A two-dimensional structure of WSSe (space group P-3m1) (4 layers) was studied in r²SCAN+D3(BJ), where its EA equals 3.6 eV.
Within SevenNet-l3i5 (machine-learned potential), Ga2AlSbAs2 (space group I-4m2) is found to have a cell volume per atom of 26 Å^3/atom.
A Sn-for-Nb substitution in scheelite lanthanum niobate (1 in 4) was studied in DFT (PBE), where its substitutional energy equals 6.6 eV.
Cu substituting for Zn (site 5 of 5) in Mg2Zn5O7 (space group R3m) (1 in 15) was studied in HSE06 hybrid DFT (remark: doubtful: the step to a band edge, which was taken from another method's bands, may not hold here), where its calculated largest eigenvalue gap in the neighborhood of the Fermi level equals 2.352 eV and its calculated electronic gap between occupied and empty levels equals 2.352 eV.
Within rSCAN, a N-for-O substitution (site 4 of 5) in AlPb2NbO6 (space group Pmm2) (16.7% N) is found to have a total magnetization of the cell of 1 μ_B and a maximum site-projected spin moment of 0.535 μ_B.
VCoSi (space group F-43m) was studied in DFT-LDA, where its electron band mass equals 0.33 m₀.
Within GLLB-SC, β-silicon nitride is found to have a calculated band gap of 7.1 eV. Experimentally, Si3N4 (amorphous) has a band gap of 5.0 eV (approximate value).
A two-dimensional structure of γ-gallium selenide (space group R3m) (1 layer) was studied in PET-OMat-S+D3(BJ) (machine-learned potential), where its cleaving energy equals 0.3 J/m^2.
Within DFT (PBEsol), the theta-tantalum nitride(11-20) surface (space group P-6m2) (7.3 Å film) is found to have a DOS near EF (about ±0.2 eV) of 0.531 states/eV per atom.
A Mg-for-In substitution in indium antimonide-I (1 in 16) was studied in DFT (PBE), where its lattice parameter a equals 6.629 Å, its average bond length at the dopant site (4 nearest neighbors) equals 2.832 Å and its relative change in volume per atom equals -0.477 %.
ordered W0.5Mo0.5N (space group Pmm2) was studied in DFT (PBEsol), where its DOS near EF (about ±0.4 eV) equals 0.523 states/eV per atom.
Within r2SCAN meta-GGA, the hexagonal PtSn(10-10) surface (10.7 Å film) is found to have a calculated band gap of 0.0 eV. Experiment gives bulk PtSn (B8_1, P63/mmc) a band gap of 0 eV (a metal, no gap).
Within DFT (PBEsol), a neutral C vacancy in Zr4Al2CO (space group P-3m1) (32-atom cell) is found to have a DOS near EF (about ±0.4 eV) of 0.553 states/eV per atom.
Within PET-OMat-S (machine-learned potential), the neutral Li interstitial in quartz (silica) (space group P3121) (27-atom cell, Si-rich) is found to have an energy of formation of -0.4 eV.
Within rev-vdW-DF2, the neutral O interstitial in boron phosphide (space group P-6m2) (36-atom cell) is found to have a largest atomic shift in the host crystal of 0.214 Å.
A neutral N vacancy in In3NPAs (space group P3m1) (24-atom cell) was studied in r2SCAN meta-GGA, where its mean radial displacement of the defect's first coordination shell (positive outward) equals 0.015 Å and its largest atomic shift in the host crystal equals 0.520 Å.
A neutral N vacancy (site 2 of 3) in InAl3N3P (space group Cm) (24-atom cell) was studied in DFT (PBEsol), where its mean radial displacement of the defect's first coordination shell (positive outward) equals 0.069 Å and its largest atomic shift in the host crystal equals 1.331 Å.
Within DFT (PBEsol), a N-for-O substitution (next to 1 Fe and 2 Nb) in iron(III) niobate (space group Cmmm) (1 in 24) (remark: doubtful) is found to have a total magnetization of the cell of 0.336 μ_B and a maximum site-projected spin moment of 4.077 μ_B.
Within MEAM (force field), the NiCu4(001) surface (space group C2/m) (16.3 Å film) is found to have a surface energy σ of 1.4 J/m^2.
Within PBE+D3(BJ), a two-dimensional structure of CdBiO2Cl (space group P21/m) (2 layers) is found to have a cleaving energy of 0.8 J/m^2.
Within rVV10, a (111) film of Cr (about 11 Å thick, with Fe for the outermost Cr) (remark: doubtful) is found to have an E_vac − EF of 4.6 eV.
Sb2Ga2Se4TeS (space group Pm) was studied in PBE+D3(BJ), where its ΔEf equals -0.3 eV/atom.
the BeHgZnTe3(010) surface (space group Cm) (4.3 Å film) was studied in r2SCAN meta-GGA, where its surface energy σ equals 0.2 J/m^2.
the arsenopyrite iron arsenic sulfide(010) surface (8.4 Å film) was studied in DFT (PBEsol) (remark: doubtful), where its E_vac − EF equals 4.8 eV.
Within DFT (PBEsol), WMo3S5Se3 (space group Pm) is found to have a calculated largest eigenvalue gap in the neighborhood of the Fermi level of 0.732 eV and a calculated electronic gap between occupied and empty levels of 0.732 eV.
Within PET-OMat-S (machine-learned potential), the (010) surface of HfTiVN3 (space group Imm2) (4.4 Å film) is found to have a surface energy σ of 1.1 J/m^2.
Within r²SCAN+D3(BJ), W substituting for Mo (next to 2 S and 4 Se) in Mo2S3Se (space group Imm2) (1 in 8) is found to have a lattice parameter a of 3.203 Å, a lattice parameter b of 25.07 Å, a unit-cell parameter c of 5.542 Å, an average bond length at the dopant site (6 nearest neighbors) of 2.473 Å and a relative change in volume per atom of 0.094 %.
the MgCoO2(100) surface (space group Pmn21) (4.9 Å film) was studied in PBE+U (remark: not the ground state; doubtful: it includes the strain energy of another functional's geometry), where its surface energy σ equals 1.4 J/m^2.
Si3CGe2 (space group P3m1) was studied in DFT (PBE), where its DOS near EF (about ±0.2 eV) equals 0.130 states/eV per atom.
A Cu-for-Pt substitution (next to 3 Ni and 9 Pt) in Co3Pt3Ni2 (space group R3m) (8.33% Cu) was studied in DFT (PBE), where its DOS near EF (about ±0.4 eV) equals 1.227 states/eV per atom, its spin polarization near the Fermi level equals -60.06 %, its total magnetization of the cell equals 29.15 μ_B and its maximum site-projected spin moment equals 1.972 μ_B.
Within r2SCAN meta-GGA, α-Sr2VO4 is found to have a DOS near EF (about ±0.2 eV) of 0.281 states/eV per atom, a spin polarization near the Fermi level of 97.24 % and a maximum site-projected spin moment of 0.998 μ_B.
the AlNO4(100) surface (space group P21) (7.8 Å film) was studied in PBE0@PBE, where its ionization energy equals 9.8 eV.